First-principles data

formula  case  theory  remark  result
O vacancy near the interface of Hf$_{0.5}$Zr$_{0.5}$O$_{2}$/SiO$_{2}$ on Si(001)  0.8 Å into the amorphous SiO2 from interface 3, the second interface of SiO2 with Hf0.5Zr0.5O2, at a site bonded to 1 Hf + 1 Si + 1 Zr  r2SCAN  one site in one model; a metastable level in HSE06; not converged with the cell's size; the same calculation in HSE06 missed its lab check  (+2/+1) charge transition level above the Si VBM 0.16 eV
V_O defect in the interface region of Si$_{4}$O$_{5}$N$_{2}$ on Si(001)  layer: amorphous Si$_{4}$O$_{5}$N$_{2}$, distance from interface 1: 2.8 Å, bonded atoms: 2 Si  TASK  one site in one model; one charge is only metastable; includes a wider rearrangement of the stack; not converged with the cell's size; the same calculation in HSE06 missed its lab check  (+2/0) charge transition level above the Si VBM -0.89 eV; (+1/0) charge transition level above the Si VBM -1.08 eV
a Si dangling bond (backed by two Si and one O) near the interface of HfO2 on Si(001)  0.5 Å into the Si from interface 1, the upper (001) face of Si against HfO2  TASK  one site in one model; the same calculation in HSE06 failed its lab check  (0/-1) charge transition level above the Si VBM 0.91 eV
an O vacancy near the interface of SiO2 on Si(111)  1.0 Å into the amorphous SiO2 from interface 2, at a site bonded to 2 Si  TASK  one site in one model; one charge is only metastable; not converged with the cell's size; the same calculation in HSE06 missed its lab check  (+2/+1) charge transition level above the Si VBM -0.41 eV; (+2/0) charge transition level above the Si VBM -1.58 eV
an O vacancy near the interface of HfO2/SiO2 on Si(110)  0.9 Å into the amorphous HfO2 from interface 2, the first interface of SiO2 with HfO2, at a site bonded to 3 Hf  HISS  one site in one model; a lower structure may be missing; the same calculation in HSE06 missed its lab check  (+2/0) charge transition level above the Si VBM 0.95 eV
near-interface Si dangling bond with three Si back-bonds at Al$_{2}$O$_{3}$/Si(001)  0.6 Å from the bottom Al$_{2}$O$_{3}$/Si(001) interface (interface 2), on the Si side  HSE06  one site in one model; this method failed its lab check  (+1/0) charge transition level above the Si VBM 0.02 eV; (0/-1) charge transition level above the Si VBM 0.76 eV
V_N defect in the interface region of Si$_{3}$N$_{4}$ on Si(111)  layer: amorphous Si$_{3}$N$_{4}$, distance from interface 2: 3.6 Å, bonded atoms: 3 Si  HSE06  one site in one model; a metastable level; the glass itself may hold the carrier; the carrier is trapped on other atoms nearby; not converged with the cell's size; this method missed its lab check  (+3/+2) charge transition level above the Si VBM 0.05 eV; trap level depth E$_{c}$ − E$_{t}$ for the +3/+2 transition, relative to E$_{c}$ of silicon 1.07 eV; defect level (+3/+2) above E$_{V}$ of a-Si$_{3}$N$_{4}$ 1.38 eV; E$_{C}$ − E$_{t}$ (+3/+2, a-Si$_{3}$N$_{4}$) 3.06 eV; (0/-1) charge transition level above the Si VBM 1.01 eV; trap level depth E$_{c}$ − E$_{t}$ for the 0/-1 transition, relative to E$_{c}$ of silicon 0.12 eV
dangling bond on nitrogen bridging two silicon atoms, with hydrogen introduced, near the interface of a Si$_{2}$N$_{2}$O film on (001)-oriented Si  0.4 Å from interface 1 on the amorphous Si$_{2}$N$_{2}$O side  HSE06  one site in one model; a metastable level; a lower structure may be missing; its depth differs with its charge; this method missed its lab check  (+2/+1) charge transition level above the Si VBM 0.12 eV
Si_2O≡Si dangling bond near the interface in Si(001)/SiO$_{2}$/ZrO$_{2}$  in the silicon, 0.6 Å away from interface 1 with SiO$_{2}$, top (001) face  HISS  one site in one model; the same calculation in HSE06 failed its lab check  (+1/0) charge transition level above the Si VBM 0.51 eV
Si dangling bond (three Si back bonds) near the interface of Al$_{2}$O$_{3}$/SiO$_{2}$/Si(001)  0.7 Å from the bottom SiO$_{2}$/Si(001) interface (interface 4), on the Si side  r2SCAN  one site in one model; one charge is only metastable; the same calculation in HSE06 failed its lab check  (+1/0) charge transition level above the Si VBM -0.23 eV